At the TPSS level, the silver gold tin antimonide Ag$_{7}$AuSn$_{2}$Sb$_{2}$ [#42] (remark: doubtful: it includes the strain energy of another functional's geometry) shows an E$_{mix}$ (ref. Ag$_{4}$SnSb and Au$_{4}$SnSb, both P4mm) of -3.139 meV per atom.